Calculated properties

With r2SCAN+D4, we obtain for C5H10CdN4O4S2 (#19) (at 6 GPa) an electron effective mass of 3.17 m_e.

Calculations on SrCu2O2 (#141) ((100) biaxial strain, ε = -1%) with DFT (PBEsol) yield an electron effective mass of 0.33 m_e.

With r2SCAN+D3(BJ), we obtain for C32H22CuN8O4S4 (#1) an electron effective mass of 2.99 m_e.

With PBEsol+D3(BJ), we obtain for C5N4 (#161) (at 3 GPa) an electron effective mass of 1.60 m_e.

With r2SCAN meta-GGA, we obtain for Mg5SnS4Te2 (#156) an electron effective mass of 1.03 m_e.

Calculations on KAgCrO4 (#82) with r2SCAN meta-GGA (remark: doubtful: it relaxed to a cell whose proportions differ from the given one's by over 8%) yield an electron effective mass of 1.48 m_e.

Calculations on C26H34N4 (#2) (at 1 GPa) with rVV10 (remark: doubtful: the cell isn't fully relaxed) yield an electron effective mass of 1.97 m_e.

Calculations on InAlAs2 (P3m1) with AK13 yield an electron effective mass of 0.14 m_e.